1. KGaSn in P63/mmc: DFT-PBEsol K0 22 GPa